{"formula": "m-ZrO2", "case": "point defect W(Zr), dopant-favourable growth limit, (Δμ_W, Δμ_Zr) = (0, -4.94) eV with respect to the elements", "xc": "r2SCAN with HSE06 band edges", "remark": "an unsure finite-size correction; not checked against measurements", "formation energy at the VBM for charge state -4 [eV]": 21.03}
{"formula": "reaction Co(CH3CH(CH2)NC(CH3)NCH(CH3)CH3)* → Co* + CH3CH(CH2)NC(CH3)NCH(CH3)CH3* on Co/Si-terminated CoSi(100) precovered with 15.4 Si per nm²", "case": "supercell area of 1.56 nm²", "xc": "rev-vdW-DF2", "remark": "this method missed its lab check on clean surfaces' barriers; the surface itself rearranges; the layer rearranges into a lower form than its reference; an adsorbed state may be short-lived; the layer is metastable", "reverse barrier height, Eb,rev, from products at infinite separation on the surface [eV]": 1.56}
{"formula": "gas-phase reaction ScBr3 + PH3 → Sc(PH2)Br2 + HBr", "xc": "CCSD(T)//ωB97X-D3(BJ)", "remark": "the same calculation in ωB97M-V missed its lab check on transition metals' reaction enthalpies", "ΔH_rxn at 298 K [kJ mol⁻¹]": 159.5}
{"formula": "isolated slab with 8 metal-atom layers built from bulk P42/nmc Hf0.5Zr0.5O2 in the (100) orientation", "case": "3 HCl adsorbed on each side of the slab per 37 Å² cell, Hf and Zr on alternating planes, indexed to a 3.6 × 3.6 × 5.2 Å bulk cell", "xc": "r2SCAN+rVV10", "remark": "not checked against measurements; some molecules are loosely bound and turn easily; sensitive to the arrangement of H; the k-mesh can miss a band edge", "ionization energy averaged over both surfaces [eV]": 7.84, "χ (mean of both faces) [eV]": 3.76, "computed band gap Eg (counting any surface states) [eV]": 4.09}
{"formula": "ZB GaAs", "case": "point defect Na(Ga), charge -1, spin 1/2, about C3v symmetry, nucleus: As with 3 Ga at 2.44 Å and 1 Na at 2.68 Å, with the most spin", "xc": "DD-PBE0 on HSE06 geometries", "remark": "the isotropic part lacks core polarization", "isotropic part of the ⁷⁵As hyperfine interaction [MHz]": 32.1, "⁷⁵As anisotropic hyperfine constant b (A∥ = a + 2b) [MHz]": 163}
{"formula": "a-In–Ga–Zn–O with cation ratio In:Ga:Zn = 3:2:1", "case": "In atom (bonded to 6 O; to 5 O without the defect; 2.92 Å from the defect) at an O vacancy holding two H (charge +2; as one H on metal and a hydroxyl; the missing O was bonded to 2 In, 1 Ga and 1 Zn; nearest metals Zn at 1.8 Å, Ga at 1.9 Å, In at 2.8 Å, In at 2.8 Å and In at 3.2 Å)", "xc": "HSE06 on r2SCAN geometries", "remark": "such values missed their lab check, which had only other elements; a learned potential made the glass", "QCC C_Q for In-115 [MHz]": 188}
{"formula": "6-atom Nb nanocluster on the (101) face of α-cristobalite SiO2 carrying 2.4 Me3SiO groups/nm² and 2.4 OH groups/nm²", "case": "best structure from the search, no reaction with the substrate", "xc": "HSE06+D3(BJ)//r2SCAN+rVV10", "remark": "the same calculation in r2SCAN+rVV10 missed its lab check; may include a change of the surface itself; an atom lies within the surface; rests on an intact structure that is metastable against reacting with the surface", "binding energy per atom relative to free atoms (positive = bound) [eV]": 4.01, "energy to split into supported clusters of 4 and 2 atoms [eV]": 5.22}
{"formula": "ZrN", "sg": "Fm-3m, No. 225", "case": "one-dimensional strain normal to (111), laterally clamped", "xc": "DFT-r2SCAN", "ρv² of the slowest elastic wave at 15% elongation [GPa]": 46.6}